Q: What does r2SCAN+rVV10 give for AlN:Be,Si (16.7 and 16.7 cat%, respectively), layered hexagonal structure with the layers fixed flat (no applied stress, one SQS realization with cell contents Al32Be8Si8N48) (remark: not checked against measurements)?
A: The lattice parameter a is 3.203 Å and the unit-cell edge c is 4.157 Å.

Q: What does HSE06 on r2SCAN geometries give for a Ga atom (bonded to 4 O; 3.76 Å from the defect) at an O vacancy with one H 2.1 Å away (charge -1; as H on metal; the missing O was bonded to 3 Ga; the metals nearest to the vacant site are Ga at 1.5 Å, Ga at 1.7 Å, Ga at 2.5 Å, Ga at 3.5 Å and Zn at 3.5 Å) in a-Ga-Zn-O (cation ratio Ga:Zn = 5:1) (remark: such values missed their lab check; a learned potential made the glass; metals trap two of the electrons)?
A: The ⁷¹Ga quadrupole coupling constant (C_Q) is 5.9 MHz.

Q: What does DD-r2SCAN give for a vacancy on the indium sublattice paired with substitutional magnesium on the zinc site in InGaZnO4 (indium gallium zinc oxide) in P2/m, No. 10 (cation-ordered structure, In site coordinated by 6 O, average distance 2.19 Å, total magnetic moment 1 μB for q = -2 and 0 μB for q = -3) (remark: the same atoms are lower as another defect; the pair isn't bound at some charges)?
A: The offset ΔQ of the potential energy curve minima for charge states -2 and -3 is 2.98 amu^½ Å and the peak atomic displacement for the -2/-3 charge-state pair is 0.17 Å.

Q: What does LAK with a full core hole on r2SCAN geometries give for an O atom (neighbours Ga at 1.85 Å (which has 4 O), Ga at 1.89 Å (4 O), Ga at 1.96 Å (5 O)) in a-In-Ga-O (cation ratio In:Ga = 1:2) (defect-free, melt-quenched sample 2, broadened by 1 eV, energy scale aligned to the experimental peak of ZnO) (remark: not checked against measurements; a learned potential made the glass)?
A: The σ_peak (O K-edge absorption, 1st of 3 peaks) is 0.91 Mb, the oxygen K-edge photoabsorption cross section at peak 2 of 3 is 0.89 Mb and the photoabsorption cross-section σ at the 3rd of 3 O K-edge peaks is 0.73 Mb.